* Rb2CdF2Br2 in I4/mmm, on the lattice of Rb2CdF2Cl2: BEEF-vdW (remark: without LO-TO splitting) highest optical phonon frequency at Γ 276 cm⁻¹